Formula; Case; Functional; Remark; Solution energy per Ca, taking up rock-salt CaO and giving off monoclinic ZrO2 [eV per Ca]
unsupported 6-cation-layer ZrO2 (101) slab cleaved from the tetragonal P42/nmc phase; Miller indices referred to a 3.6 × 3.6 × 5.2 Å cell, clean surfaces, 1 Ca substituting for Zr and 1 O vacancy per 45 Å² cell, dopants in the central layers; one-shot HSE06 on r2SCAN+rVV10 orbitals and geometries; "not checked against measurements; the doped film is only metastable; includes a rearrangement of a face"; -0.043